tetragonal BaCoRuAs2 in I-4m2, (001)-oriented surface, no spin | r2SCAN+rVV10 | surface energy γ 0.89 J m⁻²
CuGaAl in R-3m, (01-12) surface | r²SCAN | surface energy γ 1.21 J m⁻²
orthorhombic ZnAl8As9 in Imm2, (100)-oriented surface | r²SCAN | surface energy γ 0.83 J m⁻²
tetragonal CeBe2N2 in I4/mmm, (001)-oriented surface, another cut | r²SCAN | surface energy γ 1.90 J m⁻²
monoclinic Sr2Pt2In in C2/c, (001)-oriented surface | r²SCAN | surface energy γ 0.93 J m⁻²
hexagonal KNi3Sn5 in P6/mmm, (0001)-oriented surface, no spin | GGA-PBE | surface energy γ 0.22 J m⁻²
monoclinic SrPb(OH)4 in P2, (100)-oriented surface | r2SCAN+rVV10 | surface energy γ 0.28 J m⁻²
Li2BaLaGe3 in Cmcm, (001) surface | GGA-PBE (remark: perhaps lowered by a distortion) | surface energy γ 0.72 J m⁻²
ReOsSi3 in P-4c2, (102) surface | r²SCAN | surface energy γ 1.56 J m⁻²
Hf2PdPt5 in P-62m, (11-20) surface | r²SCAN | surface energy γ 1.95 J m⁻²
tetragonal V9Pt in P4/mmm, (001)-oriented surface, another cut | GGA-PBE | surface energy γ 2.22 J m⁻²
NaPaIr2 in Fm-3m, (111) surface | r²SCAN | surface energy γ 0.95 J m⁻²